N in place of one Ta atom 0.6 Å below the N-terminated ε-TaN(10-11) surface, structural relaxation displaces nitrogen from the site | rev-vdW-DF2 (remark: metastable, as the impurity lies over 1 eV lower away from the site) | distance from N to the nearest Ta: 2.12 Å